DFT results

cubic LiCs2SbCl6 (space group Fm-3m), using the Cs2LiYCl6 cell parameters
functional: HSE06
calculated band gap: 3.78 eV

rhombohedral In7PAs6 (space group R3m)
functional: HSE06
calculated band gap: 0.47 eV

fcc Cu, +1% isotropic strain within the (110) plane
functional: HSE12
calculated band gap: 0.00 eV
measured: unstrained Cu (Fm-3m): band gap 0 eV (a metal, no gap)

orthorhombic Rh2Y2Mg (space group Immm), at 6 GPa
functional: HSE06
calculated band gap: 0.00 eV

BiGaO3 (space group Cm), +2% biaxial strain in the (001) plane
functional: AM05
calculated band gap: 2.21 eV

trigonal Zn5HgMg2Se8 (space group P3m1), using the Mg2HgZn5S8 cell parameters
functional: HSE06
calculated band gap: 1.92 eV

body-centered cubic SF6
functional: LDA+SOC
calculated band gap: 6.57 eV

rhombohedral Al2In5P4As3 (space group R3m), +0.8% isotropic strain within the (0001) plane
functional: HSE06
calculated band gap: 1.26 eV

rhombohedral Ge2Sn3 (space group R3m), +3% isotropic strain within the (0001) plane
functional: r²SCAN
calculated band gap: 0.00 eV

rhombohedral perovskite CuLaO3, -1% isotropic strain within the (10-10) plane
functional: HSE06
remark: doubtful
calculated band gap: 0.49 eV

Au3CuAg2 (space group C2/m)
functional: HSE12s+SOC
calculated band gap: 0.00 eV

CuBC4N4 (space group P-43m)
functional: HISS
calculated band gap: 5.49 eV

Na2SiSeO6 (space group R3), on the lattice of Na2SiTeO6
functional: ωB97X
calculated band gap: 9.13 eV

cubic IrRbCs2O6 (space group Fm-3m)
functional: PBEsol0
calculated band gap: 2.22 eV

orthorhombic Ba3Br2Cl4 (space group Amm2)
functional: r²SCAN
calculated band gap: 4.89 eV

orthorhombic MgCaGe3 (space group Pmn2_1)
functional: r²SCAN
calculated band gap: 0.00 eV